{"formula": "In4NiPr", "sg": "Cmcm, no. 63", "xc": "r2SCAN+rVV10", "bulk modulus [GPa]": 78}
{"formula": "Ag2C6H3O4SBr·H2O", "sg": "P2_1/c, no. 14", "case": "(010) surface plane", "xc": "the study of adsorption in HSE06+D4 (starting from r2SCAN+rVV10's structures)", "adsorption energy of CO by HSE06+D4 [eV]": -0.45}
{"formula": "PbGeS2", "sg": "Pmn2_1, no. 31", "xc": "r2SCAN+rVV10", "formation energy [eV per atom]": -0.4}
{"formula": "InSb3Se6", "sg": "P2_1/m, no. 11", "xc": "G0W0 with spin-orbit coupling", "computed band gap [eV]": 0.7}
{"formula": "AlSiSe", "sg": "R-3m", "xc": "r2SCAN", "formation energy [eV per atom]": -0.6}
{"formula": "(NH3OH)2C4O4N10·H2O", "sg": "P2_1, no. 4", "xc": "HSE06", "computed band gap [eV]": 4.1}
{"formula": "Sr3K2Br8", "sg": "C2/m, no. 12", "xc": "r2SCAN", "bulk modulus [GPa]": 13}
{"formula": "BiB15Se16", "sg": "Cm, no. 8", "xc": "r2SCAN+D4", "formation energy [eV per atom]": -0.1}
{"formula": "CuEr4S3", "sg": "Pm-3m, no. 221", "xc": "r2SCAN", "volume [Å³ per atom]": 21}
{"formula": "Zr3GeSi", "sg": "Cmmm", "case": "interstitial H", "xc": "r2SCAN", "binding energy of one added H atom [eV]": 0.91, "volume that one added H atom takes up [Å³]": 1.1, "change of the cell's net moment with one H atom added [μB]": 0.00}
{"formula": "Bi2WO6", "sg": "C2/m", "xc": "r2SCAN", "magnetic moment [μB per atom]": 0.0}
{"formula": "BeZn3S4", "sg": "R3m, no. 160", "xc": "r2SCAN", "density [g/cm³]": 3.78, "energy above competing phases [meV/atom]": 36, "cohesive energy [eV/atom]": 3.50}